Simulation summary

According to HSE06 ΔSCF, an O atom (bonded to 1 H at 0.99 Å, 1 Zn at 2.13 Å, 1 Hf at 2.20 Å and 1 In at 2.37 Å; bonded to the added H; 0.6 Å into the amorphous In3GaZn2O8 from the interface) at an O vacancy with added H (charge +3; 1.1 Å into the amorphous In3GaZn2O8 from the interface) in a stack of amorphous HfO$_2$/amorphous In$_3$GaZn$_2$O$_8$ heterostructure (remark: atoms' shifts narrowly missed their lab check; one small model of the interface; includes a wider rearrangement of the stack; atoms move off their sites; the passivant doesn't stay bonded at the defect) has an O 1s core-level shift (CLS) referenced to the same atom in the defect-free cell of 1.84 eV.
According to r2SCAN ΔSCF, an O atom (neighbours Ga at 1.91 Å (which has 4 O), In at 2.12 Å (5 O), In at 2.21 Å (5 O), In at 2.31 Å (6 O); 2.32 Å from the defect) at an O vacancy (charge 0; the missing O was bonded to 4 In; nearest metals In at 1.7 Å, In at 1.9 Å, In at 2.3 Å, In at 2.4 Å and Ga at 3.5 Å) in amorphous indium-gallium oxide (2:1 In:Ga) (remark: not checked against measurements; a learned potential made the glass; it may ionize in a larger cell) has an O 1s binding energy relative to the average for oxygen in the defect-free film of 0.12 eV.